DFT results

Crystal & Case & Theory & Remark & Chain tilt with respect to the substrate normal [deg] \\
\hline
bare anatase TiO2(101) & ordered monolayer of the thiol C18H38S (R-SH → RS* + H*, R = octadecyl, H* on a surface anion), 2.58 molecules per nm², 1 per cell & rev-vdW-DF2 & this kind of calculation missed its lab check; such tilts were far too large; protons moved, so the layer isn't quite the equation's product & 64 \\
bare (100) surface of TiN & ordered monolayer of the thiol C12H26S (R-SH → RS* + ½ H2, R = dodecyl), 3.74 molecules per nm², 1 per cell & rev-vdW-DF2 & this kind of calculation missed its lab check; such tilts were far too large & 53 \\